* free-standing Hf0.5Zr0.5O2 slab (parent phase: antipolar orthorhombic Pbca, orientation: (001), cation layers: 4), indexing cell: 10.0 × 5.2 × 5.1 Å, cation order: alternating Hf/Zr planes, adsorbates: none: r2SCAN+rVV10 (remark: not checked against measurements) effective coordination number (ECoN) of cation layer 1, counted from the surface (average of the two surfaces) 5.0, effective coordination number (ECoN) of cation layer 2, counted from the surface (average of the two surfaces) 6.7
* free-standing (100) slab of polar orthorhombic (Pca21) ZrO2 with 6 cation layers, c is the polar axis, O adatoms bound as peroxide, 1 per 26 Å² on each surface: r2SCAN+rVV10 (remark: not checked against measurements; it may have no barrier to the lower form; only metastable) effective coordination number (ECoN) of cation layer 1, counted from the surface (average of the two surfaces) 5.9, effective coordination number (ECoN) of cation layer 2, counted from the surface (average of the two surfaces) 6.2, effective coordination number (ECoN) of cation layer 3, counted from the surface (average of the two surfaces) 6.5
* substrate-free alpha-Al2O3 film (R-3c corundum) with (11-20) orientation and 6 layers of cations, pristine surface, indexed using lattice parameters 4.8, 4.8 and 13.0 Å: r2SCAN+rVV10 (remark: not checked against measurements) effective coordination number (ECoN) of cation layer 1, counted from the surface (average of the two surfaces) 4.5, effective coordination number (ECoN) of cation layer 2, counted from the surface (average of the two surfaces) 5.8, effective coordination number (ECoN) of cation layer 3, counted from the surface (average of the two surfaces) 5.8
* a free-standing (001) film of 6 cation layers cut from polar orthorhombic (Pca21) HfO2, polar axis c, at +1.5% biaxial strain, bare, faces named by its polarization as cut: r2SCAN+rVV10 (remark: not checked against measurements; the film left that phase as it relaxed, and what it became depends on the search) layer-resolved ECoN, cation layer 1 from the positive (P+) polar surface 4.9, layer-resolved ECoN, cation layer 2 from the positive (P+) polar surface 6.4, layer-resolved ECoN, cation layer 3 from the positive (P+) polar surface 6.6, layer-resolved ECoN, cation layer 4 from the positive (P+) polar surface 6.6, layer-resolved ECoN, cation layer 5 from the positive (P+) polar surface 6.4, layer-resolved ECoN, cation layer 6 from the positive (P+) polar surface 4.9
* free-standing (100) film of 6 cation layers cut from body-centred tetragonal (P42/mnm) ZnO, pristine surface, indexed using lattice parameters 5.5, 5.5 and 3.3 Å: r2SCAN+rVV10 (remark: not checked against measurements) effective coordination number (ECoN) of cation layer 1, counted from the surface (average of the two surfaces) 3.4, effective coordination number (ECoN) of cation layer 2, counted from the surface (average of the two surfaces) 3.9, effective coordination number (ECoN) of cation layer 3, counted from the surface (average of the two surfaces) 4.0
* suspended 8-cation-layer-thick TiO2 membrane cut parallel to the (100) plane of anatase (I41/amd), 2×1 in-plane cell, uptake of 4 HF per face per 72 Å²: r2SCAN+rVV10 (remark: not checked against measurements) effective coordination number (ECoN) of cation layer 1, counted from the surface (average of the two surfaces) 5.6, effective coordination number (ECoN) of cation layer 2, counted from the surface (average of the two surfaces) 5.9, effective coordination number (ECoN) of cation layer 3, counted from the surface (average of the two surfaces) 6.0, effective coordination number (ECoN) of cation layer 4, counted from the surface (average of the two surfaces) 6.0
* a free-standing (001) film of 6 cation layers cut from β (C2/m) Ga2O3, indexed on a 12.2 × 3.0 × 5.8 Å cell, 2×1 cell, with 2 NH3 taken up on each face per 37 Å² cell: r2SCAN+rVV10 (remark: not checked against measurements; sensitive to the arrangement of H) effective co-ordination number of cation layer 1, counting inwards from the face whose vacuum level is higher 4.9, effective co-ordination number of cation layer 2, counting inwards from the face whose vacuum level is higher 4.9, effective co-ordination number of cation layer 3, counting inwards from the face whose vacuum level is higher 4.9, effective co-ordination number of cation layer 4, counting inwards from the face whose vacuum level is higher 4.9, effective co-ordination number of cation layer 5, counting inwards from the face whose vacuum level is higher 4.9, effective co-ordination number of cation layer 6, counting inwards from the face whose vacuum level is higher 4.9
* c-CeO2(111) (fluorite, Fm-3m, free-standing slab, 8 cation layers), bare surfaces: r2SCAN+rVV10 (remark: not checked against measurements) effective coordination number (ECoN) of cation layer 1, counted from the surface (average of the two surfaces) 7.0, effective coordination number (ECoN) of cation layer 2, counted from the surface (average of the two surfaces) 8.0, effective coordination number (ECoN) of cation layer 3, counted from the surface (average of the two surfaces) 8.0, effective coordination number (ECoN) of cation layer 4, counted from the surface (average of the two surfaces) 8.0